Calculated properties

Crystal, System, Method, Remark, Shortest adsorbate-surface Mo-Mo bond length [Å], Shortest Br–Mo bond length between adsorbate and surface [Å], Maximum Mo–Br bond distance in the adsorbate [Å]
MoBr4 on the (110) surface of molybdenum precovered with 8.0 nitrogen atoms per nm², 1.12 nm² cell, rev-vdW-DF2, "the layer rearranges into a higher form than its reference, and a lower one may exist; an adsorbed state may be short-lived; it may split as it lands", 2.68, 2.70, 2.84